DFT results

| compound | space group | case | theory | density of states within about 0.4 eV of the Fermi level [states/eV per atom] |
|---|---|---|---|---|
| tetragonal Pt$_7$ZnSi$_2$ | I4/mmm, No. 139 | neutral Zn$_\text{Pt}$ (4-fold site), supercell of 30 atoms | r2SCAN meta-GGA | 0.394 |